DFT results

When a Cl atom (bonded to Mo, and to Ti of the surface; one of 2 alike) of intact adsorbed MoO2Cl2 on bare C54-TiSi2(001) (coverage 0.64 per nm²) is calculated with RPBE ΔSCF on r2SCAN+rVV10 geometries (remark: not checked against measurements; the thin slab distorts; the surface is metastable, as it has a lower form; partly dissociated, with a bond stretched by over 18%; at best metastable, as a reacted form is lower), the ΔBE(Cl 2p3/2) vs. Cl bonded to Mo in MoO2Cl2(g) (adsorbate-free surface work function Φ added) is -4.15 eV.
When the Mn interstitial in ZrO2 (P42/nmc, tetragonal) is calculated with DD-RSH-CAM (remark: this charge state isn't settled), the shortest Mn–O bond length, q = 0 is 2.14 Å and the shortest Mn–O bond length, q = -1 is 2.11 Å.
We ran RPA@PBEsol//r2SCAN+rVV10 on H2S on Si(100)-(2×1) with each dimer atom capped by a single F (coverage 0.85 per nm², intact) (remark: not checked against measurements) and found that its adsorption energy E_ads (negative = exothermic) is -0.19 eV.
We ran r2SCAN on HSE06 geometries on N-site Ge in wurtzite GaN (P63mc, hexagonal) (charge 0, spin 1/2, about C1 symmetry, nucleus: Ga with 3 N at 1.93 to 1.96 Å and 1 Ge at 2.26 Å, 2.26 Å from the atom with the most spin) (remark: the isotropic part lacks core polarization; in a test radical the isotropic part was over 25% off the all-electron value) and found that its ⁶⁹Ga isotropic hyperfine coupling is 20.3 MHz and its dipolar hyperfine coupling T(⁶⁹Ga) (A∥ = A_iso + 2T) is 15.1 MHz.
When the vacancy-vacancy pair (V_{O}–V_{O}) in cubic Sc2O3 (Ia-3, cubic) (charge 0, atom: Sc with 4 O at 2.12 Å, 2.1 Å from the defect) is calculated with HSE06 ΔSCF on r2SCAN geometries (remark: such values missed their lab check, which had only other elements), the Sc 2p binding energy shift with respect to the corresponding site in the pristine bulk is -1.98 eV and the Sc 2p core-level binding energy shift relative to the average over Sc sites in the perfect crystal is -2.01 eV.
When an O atom (neighbours Ga at 1.83 Å (which has 3 O), Ga at 1.89 Å (5 O), Zn at 1.92 Å (4 O); 3.25 Å from the defect) at an O vacancy holding one H (charge 0; as H on metal; the missing O was bonded to 3 Ga; nearest metals Ga at 1.6 Å, Ga at 1.8 Å, Ga at 2.0 Å, Ga at 3.5 Å and Ga at 3.5 Å) in amorphous gallium-zinc oxide (5:1 Ga:Zn) is calculated with LAK on r2SCAN geometries (remark: not checked against measurements; a learned potential made the glass; the structure isn't a minimum in HSE06; this form is never the stable one in HSE06), the isotropic component of the ¹⁷O hyperfine tensor is -21.5 MHz, the ¹⁷O hyperfine principal value (smallest in magnitude) is -10.8 MHz, the principal ¹⁷O hyperfine coupling constant of intermediate magnitude is -11.3 MHz and the largest-magnitude principal value of the ¹⁷O hyperfine tensor is -42.4 MHz.
We ran GGA-PBEsol on interstitial N at the metastable form of the coincidence interface of Al-terminated θ-CuAl2(001) with N-terminated WC-type TaN(0001) (one solute atom per 1.08 nm², matched at 3:15 surface cells, rotated by 15°, TaN strained by 0.1% and -3.7%) (remark: the same calculation in r2SCAN missed its lab check; an idealized interface, with no sites tried inside the TaN; the clean interface may be only metastable; a lower structure may exist; the fracture surfaces are metastable; the conductor would break within itself first) and found that its effect of solute on work of separation, per solute atom, Rice-Wang (positive = cohesion-enhancing, negative = embrittling), CuAl2-side fracture surface carrying the solute is -0.01 eV.
We ran optB88-vdW//r2SCAN+rVV10 on butanoic acid adsorbed on clean TiN(100) (1.16 nm² cell) (remark: not checked against measurements) and found that its molecular ΔE_ads (negative for binding) is -1.27 eV.